Simulation summary

[PBEsol] CoMn₃ [Pm-3m], Cu_Co, sublattice concentration 1/8 (remark: doubtful): a = 3.457 Å, avg. dopant–NN distance (12 neighbors) = 2.494 Å, lattice volume change on a per-atom basis = 1.502 %
[r2SCAN] Ga₃Nb₂Ti [P2/m]: a = 3.970 Å, unit-cell edge length b = 4.084 Å, lattice parameter c = 6.243 Å, D_calc = 7.660 g cm⁻³, average distance from each atom to its closest neighbor = 2.785 Å, average distance between Ti and its 12 nearest neighbours = 2.821 Å
[r²SCAN+rVV10] PdO₂F₂ [P-1]: a = 4.662 Å, unit-cell edge length b = 5.379 Å, lattice parameter c = 5.634 Å
[r2SCAN] HfV₂MgO₆ [R3]: a = 5.157 Å, lattice parameter c = 13.94 Å
[r2SCAN] wurtzite MgSe [P63mc], Rh substituting for Mg, 1 in 24: a = 4.217 Å, lattice parameter c = 6.813 Å, avg. dopant–NN distance (4 neighbors) = 2.535 Å, lattice volume change on a per-atom basis = -0.236 %
[PBEsol] Au₆Pd₃Mn₂ [C2/m]: a = 8.944 Å, unit-cell edge length b = 3.949 Å, lattice parameter c = 10.16 Å, D_calc = 15.46 g cm⁻³, average distance from each atom to its closest neighbor = 2.778 Å, conventional-cell β = 105.5 °
[r²SCAN+D3(BJ)] anorpiment (As₂S₃), Br_S (site 5 of 6), sublattice concentration 1/24: a = 5.779 Å, unit-cell edge length b = 8.793 Å, lattice parameter c = 10.52 Å, avg. dopant–NN distance (2 neighbors) = 2.886 Å, lattice volume change on a per-atom basis = 1.250 %
[r2SCAN] Sc3NiC4 [Immm], Zr substituting for Sc (8-fold site), 1 in 12: a = 3.446 Å, unit-cell edge length b = 4.369 Å, lattice parameter c = 11.85 Å, avg. dopant–NN distance (8 neighbors) = 2.389 Å, lattice volume change on a per-atom basis = 0.405 %
[r2SCAN] Nb₃Te₄ [P6₃/m], Cd_Nb, sublattice concentration 1/18: a = 10.82 Å, lattice parameter c = 3.720 Å, avg. dopant–NN distance (8 neighbors) = 3.037 Å, lattice volume change on a per-atom basis = 1.832 %
[r2SCAN] Sn₄ZnRu [I4/mcm]: a = 6.779 Å, lattice parameter c = 10.93 Å
[r2SCAN] Al₄CuNi₂Pt [P4mm]: a = 2.951 Å, lattice parameter c = 11.66 Å
[r2SCAN] GaB₅P₆ [P3m1]: a = 3.284 Å, lattice parameter c = 16.59 Å
[r2SCAN] W₃HfN₂ [P4mm], F_N (next to 4 Hf and 2 W), sublattice concentration 1/8: a = 3.098 Å, lattice parameter c = 7.979 Å, avg. dopant–NN distance (6 neighbors) = 2.371 Å, lattice volume change on a per-atom basis = 1.536 %
[r2SCAN] β-Si₃N₄, Nb_Si, 16.7% Nb doping: a = 7.848 Å, lattice parameter c = 2.921 Å, avg. dopant–NN distance (4 neighbors) = 1.974 Å, lattice volume change on a per-atom basis = 8.274 %
[r2SCAN] antifluorite Mg2Ge [Fm-3m], Sn substituting for Mg, 1 in 32: a = 6.393 Å, avg. dopant–NN distance (4 neighbors) = 2.878 Å, lattice volume change on a per-atom basis = 1.254 %
[PBEsol] Pd₂PtFe₃ [Cmmm]: a = 3.785 Å, unit-cell edge length b = 11.34 Å, lattice parameter c = 3.709 Å
[HSE06] ZnHg₂CdS₄ [I-42m]: a = 5.793 Å, lattice parameter c = 11.53 Å, D_calc = 6.070 g cm⁻³, average distance from each atom to its closest neighbor = 2.435 Å, shortest interatomic distance = 2.363 Å
[r2SCAN] SnSr₄P [P4/mmm]: a = 5.392 Å, lattice parameter c = 7.644 Å
[r2SCAN] AlGa₂In₃Sb₆ [P-4m2], Sn_In (site 2 of 2), sublattice concentration 1/6: a = 4.513 Å, lattice parameter c = 19.14 Å, avg. dopant–NN distance (4 neighbors) = 2.862 Å, lattice volume change on a per-atom basis = 1.444 %
[r2SCAN] Al₂VTi₄C₃ [R3m]: a = 3.031 Å, lattice parameter c = 47.98 Å
[r2SCAN] Ni₂MoTi₃ [P4/mmm]: a = 3.108 Å, lattice parameter c = 8.799 Å, D_calc = 6.971 g cm⁻³, average distance from each atom to its closest neighbor = 2.620 Å, shortest interatomic distance = 2.579 Å
[PBEsol] SnInI₃ [Cmcm], Cl_I (site 2 of 2), sublattice concentration 1/18: a = 4.477 Å, unit-cell edge length b = 14.74 Å, lattice parameter c = 11.47 Å, avg. dopant–NN distance (4 neighbors) = 3.121 Å, lattice volume change on a per-atom basis = -0.851 %
[r2SCAN] InZrSc [P6₃/mmc]: a = 5.036 Å, lattice parameter c = 6.159 Å
[r2SCAN] Al₄CuAgPtNi [Pmm2]: a = 3.823 Å, unit-cell edge length b = 3.859 Å, lattice parameter c = 7.653 Å, D_calc = 7.841 g cm⁻³, average distance from each atom to its closest neighbor = 2.551 Å, average distance between Pt and its 12 nearest neighbours = 2.662 Å
[r2SCAN] Hf3TiNbN5 [R3m]: a = 3.148 Å, lattice parameter c = 38.52 Å
[r2SCAN] Y3Sc2AlN6 [Cm], P substituting for N (next to 2 Al and 4 Y), 4.17% P: a = 14.89 Å, unit-cell edge length b = 3.283 Å, lattice parameter c = 6.573 Å, avg. dopant–NN distance (6 neighbors) = 2.614 Å, lattice volume change on a per-atom basis = 3.265 %
[r2SCAN] In6N3PAs2 [P3m1], Zn substituting for In (site 1 of 6), 1 in 18: a = 3.831 Å, lattice parameter c = 19.53 Å, avg. dopant–NN distance (4 neighbors) = 2.236 Å, lattice volume change on a per-atom basis = -2.006 %
[r2SCAN] Al₂Ga₄As₅Sb [P1], Se_As (site 2 of 5), sublattice concentration 1/10: a = 4.125 Å, unit-cell edge length b = 6.675 Å, lattice parameter c = 10.71 Å, avg. dopant–NN distance (4 neighbors) = 2.599 Å, lattice volume change on a per-atom basis = 1.348 %
[r2SCAN] Ti8N4O [P-4m2], P substituting for N (site 2 of 3), 1 in 8: a = 4.271 Å, lattice parameter c = 8.631 Å, avg. dopant–NN distance (6 neighbors) = 2.297 Å, lattice volume change on a per-atom basis = 5.243 %
[PBEsol] Ni₄SrO₈ [R-3m], Sb_Ni (site 1 of 2), sublattice concentration 1/8: a = 5.768 Å, lattice parameter c = 17.51 Å, avg. dopant–NN distance (6 neighbors) = 1.990 Å, lattice volume change on a per-atom basis = 3.806 %
[r2SCAN] ZnCoY₂ [Fm-3m]: a = 6.875 Å, D_calc = 6.175 g cm⁻³, average distance from each atom to its closest neighbor = 2.977 Å, shortest interatomic distance = 2.977 Å
[r2SCAN] Zn₂Hg₂Se₃Te [P-4m2]: a = 4.239 Å, lattice parameter c = 12.14 Å